DFT results

| Formula | Space group | System | Method | Remark | Result |
|---|---|---|---|---|---|
| AgS2Y | P2/m | (100) slab, 6.5 Å thick | N12 | - | CBM depth below vacuum 2.70 eV |
| GaAl3N3Sb | P3m1 | sheet, 2 layers | HSE | doubtful | density of states within about 0.2 eV of the Fermi energy 0.114 states/eV per atom |